Simulation summary

Formula; Space group; Theory; Nearest-neighbour Ta–C distance [Å]; Nearest-neighbour Hf–C distance [Å]
rhombohedral TaHf₄C₅; #166; DFT-r2SCAN; 2.26; 2.29